Ba2AuInO4 (P4/mmm), Al_In center, 1 out of 4 by vdW-DF-C09 (remark: doubtful: it includes the strain energy of another functional's geometry) → substitution energy -4.13 eV
CsGaS3 (P21/c), Ge_Ga center, 1 out of 8 by MACE-MPA-0 (machine-learned potential) → substitution energy 1.14 eV
Ga6Ge5 (R-3c), Al_Ga center, 1 out of 36 by MACE-MPA-0 (machine-learned potential) → substitution energy -0.01 eV
In4NAs3 (P-4m2), P_N center, 1 out of 4 by r²SCAN → substitution energy -1.67 eV
Zn3PBrI2 (Pm), Se_P center, 1 out of 4 by GGA-PBEsol → substitution energy 0.61 eV
Ta3S4 (P63/m), Se_S center (6-fold site), 1 out of 16 by GAM → substitution energy 0.87 eV
Ba3Sc2BiO9 (P-3m1), Ca_Ba center (site 2 of 2), 1 out of 6 by rev-vdW-DF2 (remark: doubtful: it includes the strain energy of another functional's geometry) → substitution energy 0.60 eV
TiTaN (P3m1), C_N center, 1 out of 9 by r²SCAN → substitution energy 1.40 eV